Task: estimate the r2SCAN ΔSCF on r2SCAN+rVV10 geometries result for a surface Si atom (bonded to 3 O, and to O of the adsorbate; 1.8 Å below the adsorbate-free surface's top heavy atom) beside the adsorbed product of the step OH* + MeSO3H → O3SMe* + H2O on a-SiO2 (4.1 OH/nm²) (adsorbed at a surface density of 0.69 × 10¹⁴ per cm²) (remark: its lab check passed, but had no case like this; one small patch, and a learned potential made the glass; the surface is metastable, as it has a lower form; the product may have lower forms).
Answer: Si 2p3/2 core ionization energy (relative to the vacuum level of the surface with no adsorbate, calibrated using one experimental peak) 109.35 eV, Si 2p3/2 relative binding energy (substrate line set to zero) 0.50 eV, Si 2p3/2 core-level shift excluding final-state screening, relative to the same line of the substrate 0.44 eV and core-hole screening contribution to the Si 2p3/2 BE shift relative to the substrate signal 0.06 eV

Q: What does r2SCAN ΔSCF on r2SCAN+rVV10 geometries give for a surface Si atom (bonded to 3 Si, and to Cl of the adsorbate; 0.3 Å below the adsorbate-free surface's top heavy atom; one of 4 alike) beside reacted SnCl4 (split into Cl2Sn (on Si) and 2 × Cl (on Si)) on bare Si(100), with buckled dimers (p(2×2)) (coverage 0.85 per nm²) (remark: its lab check passed, but had no case like this; other products may be lower)?
A: The Si 2p3/2 core ionization energy (relative to the vacuum level of the surface with no adsorbate, calibrated using one experimental peak) is 105.13 eV, the Si 2p3/2 relative binding energy (substrate line set to zero) is 0.88 eV, the Si 2p3/2 core-level shift excluding final-state screening, relative to the same line of the substrate is 0.68 eV and the core-hole screening contribution to the Si 2p3/2 BE shift relative to the substrate signal is 0.20 eV.

Task: estimate the PBEsol ΔSCF on r2SCAN+rVV10 geometries result for a Si atom (in C6H18N3Si; bonded to 3 N, and to Co of the surface) of reacted SiH(NMe2)3 (split into C6H18N3Si (on Co and Si) and H (on Co)) on clean Si-Co-Si trilayer-terminated CoSi2(111) (adsorbed at a surface density of 0.91 × 10¹⁴ per cm²) (remark: its lab check passed, but had no case like this; other products may be lower).
Answer: Si 2p3/2 BE (vs. E_F, one-point calibration to experiment) 101.32 eV and Si 2p3/2 relative binding energy (substrate line set to zero) 1.74 eV

Q: What does r2SCAN ΔSCF on r2SCAN+rVV10 geometries give for a Si atom (bonded to 4 H, and to 2 Ni of the surface) of intact adsorbed SiH4 on bare NiSi(010), in the setting Pnma, whose b is the shortest axis (coverage 0.89 per nm²) (remark: its lab check passed, but had no case like this; the thin slab distorts; the surface is metastable, as it has a lower form; at best metastable, as a reacted form is lower)?
A: The Si 2p3/2 BE (vs. E_F, one-point calibration to experiment) is 100.16 eV, the Si 2p3/2 relative binding energy (substrate line set to zero) is 0.60 eV, the Si 2p3/2 core-level shift excluding final-state screening, relative to the same line of the substrate is -0.20 eV and the core-hole screening contribution to the Si 2p3/2 BE shift relative to the substrate signal is 0.80 eV.

Q: What does HSE06 ΔSCF on r2SCAN+rVV10 geometries give for a Si atom (in C3H9Si; bonded to 3 C, and to O of the surface) of reacted SiMe3(NHSiMe3) (split into C3H9Si (on O) and C3H10NSi (on Hf)) on bare monoclinic HfO2(-111) (coverage 0.76 per nm²) (remark: its lab check passed, but had no case like this; other products may be lower)?
A: The Si 2p3/2 core ionization energy (relative to the vacuum level of the surface with no adsorbate, calibrated using one experimental peak) is 106.19 eV.

Task: estimate the PBEsol ΔSCF on r2SCAN+rVV10 geometries result for a Si atom (in C5H15N2Si; bonded to 2 N and C, and to N of the surface) of the adsorbed product of the step N-H* + SiMe2(NMe2)2 → N-SiMe(NMe2)2* + CH4 on β-Si3N4(0001) slab terminated by 6.0 NH2 and 6.0 NH per square nanometer of surface (adsorbed at a surface density of 0.67 × 10¹⁴ per cm²) (remark: its lab check passed, but had no case like this; the product may have lower forms).
Answer: Si 2p3/2 core ionization energy (relative to the vacuum level of the surface with no adsorbate, calibrated using one experimental peak) 104.93 eV and Si 2p3/2 relative binding energy (substrate line set to zero) 0.38 eV

Task: estimate the PBEsol ΔSCF on r2SCAN+rVV10 geometries result for a surface Si atom (bonded to H, Si and Ge, and to Br of the adsorbate; level with the adsorbate-free surface's top heavy atom) beside reacted Br2 (split into Br (on Ge) and Br (on Si)) on Si0.5Ge0.5(100)-(2×1), with one H on each dimer atom (coverage 0.82 per nm²) (remark: its lab check passed, but had no case like this; one random arrangement of the alloy; other products may be lower).
Answer: Si 2p3/2 core ionization energy (relative to the vacuum level of the surface with no adsorbate, calibrated using one experimental peak) 104.90 eV and Si 2p3/2 relative binding energy (substrate line set to zero) 0.82 eV